Calculated properties

ωB97M(2)//PBE0-D3(BJ) predicts that the gas-phase reaction TaBr5 + H2S → TaBr4(SH) + HBr (remark: not checked against measurements) has a reaction enthalpy at 298 K of 24.5 kJ/mol.
optB88-vdW//rev-vdW-DF2 predicts that splitting of chemisorbed SiBr3N(CH3)2 into adsorbed SiBr2N(CH3)2 and a bromine adatom on Si-terminated MoSi2(112) with the tetragonal structure (remark: the same calculation in rev-vdW-DF2 missed its lab check) has an activation barrier from the adsorbed reactant of 0.62 eV and an energy of the transition state relative to the gas-phase reactant of -0.49 eV.
ωB97M-V//ωB97X-D3(BJ) predicts that the gas-phase dissociative electron attachment e⁻ + GaF3(OMe2) → GaF3⁻ + Me2O (remark: not checked against measurements) has a thermochemical threshold energy at 0 K of -0.56 eV.
ωB97M-V/C-PCM//B3LYP-D4 predicts that the aqueous oxidation of the Si-Si bond of SiH2(SiH3)-SiH3 (a cluster model of silicon) by HOCl (3 further explicit waters, etchant at 1 mol/L, one-step oxidation) (remark: this method missed its lab check; the change with temperature is unreliable) has a log10 of the Eyring rate per bond in s⁻¹ (80 °C, 1 mol/L of etchant) of -7.1.
HSE06 on r2SCAN+rVV10 geometries predicts that Sm-doped monoclinic ZrO2 (P21/c) with Sm on 6.25% of cation sites and charge-compensating vacancies on 1.56% of O sites (0 GPa, Zr30Sm2O63 quasirandom supercell, single configuration) (remark: not checked against measurements; 4f levels left out) has a calculated band gap (counting any defect levels) of 5.23 eV.
PBE0-D3(BJ)//ωB97X-D3(BJ) gives gaseous RhF(NH2)⁺ (triplet, cation of: amidofluororhodium) (remark: a ground state's spin is unsure) an electronic energy of the quintet relative to the triplet of 0.24 eV.
optB88-vdW//rev-vdW-DF2 predicts that the reaction Ru(C6H6)(chd)* → Ru(chd)* + C6H6* on Ru(0001) precovered with 1.3 chd per nm² (1.59 nm² cell, chd: 1,3-cyclohexadiene) (remark: the same calculation in rev-vdW-DF2 missed its lab check on clean surfaces' barriers; the search may have missed a lower arrangement of the layer; the path may rise further; only an estimate, as no saddle converged) has an activation barrier from the adsorbed reactant of 0.98 eV.
transition-state theory on r2SCAN+rVV10 (no better than guessing on published processes) gives the initial uptake of bis(ethylcyclopentadienyl)ruthenium after the inhibitor benzotriazole (100 Pa; a full layer wherever it stays) on bare Ru(0001) versus amorphous SiO2 with 4.1 OH per nm² (precursor at 10 Pa) (remark: this method missed its lab check on sticking probabilities; first steps on ideal surfaces, not a film's selectivity; one patch of a glass that a learned potential made; the slab has a lower form; this approach missed its lab check on selectivity; uptake on Ru(0001) may be too high; uptake on SiO2 is rough) a log10 of the uptake rate on Ru(0001) over that on SiO2 (250 °C) of 22.1 and a log10 of the uptake rate on Ru(0001) over that on SiO2 (350 °C) of 19.7.
harmonic transition-state theory on RPBE//rev-vdW-DF2 gives the dissociation step *Mo(OH)Cl4 → *MoCl4 + *OH on the (111) facet of Mo (remark: the path may rise further; only an estimate, as no saddle converged; further bonds break past the saddle) a log10 of the forward rate constant in s⁻¹ (200 °C) of 12.1, a log10 of the forward rate constant in s⁻¹ (300 °C) of 12.1, a log10 of the forward rate constant in s⁻¹ (400 °C) of 12.1 and a log10 of the backward rate constant in s⁻¹ (300 °C, per site at unit coverages) of 10.7.
ωB97X-D3(BJ) predicts that gaseous Sb(OH)3⁺ (doublet, cation of: trihydroxoantimony) has a zero-point energy of 1.068 eV, a lowest harmonic wavenumber of 147 cm-1 and a highest harmonic wavenumber of 3795 cm-1.
PBE0-D3(BJ)//ωB97X-D3(BJ) predicts that the gas-phase dissociation HfCl2(NH2)2 → HfCl2(NH2) + NH2 (remark: not checked against measurements) has a bond dissociation energy at 0 K of 4.49 eV.
r2SCAN ΔSCF on HSE06 geometries gives an N atom (bonded to 3 Si at 1.76 to 1.78 Å; 5.5 Å into the amorphous Si3N4 from the interface) in a stack of Si3N4/GaN(1-100) (remark: atoms' shifts narrowly missed their lab check; one small model of the interface; includes this model's interface dipole) a core-level N 1s binding-energy shift (relative to the mean line inside the GaN) of -0.39 eV.